Simulation summary

Formula & Space group & System & Method & Mean absolute magnetic shielding of the ²⁷Al nuclei [ppm] & Spread of aluminum-27 magnetic shielding constants over Al sites [ppm] \\
\hline
Al$_2$CS & R$\bar{3}$m & element: Al & r2SCAN-L & 489 & 26 \\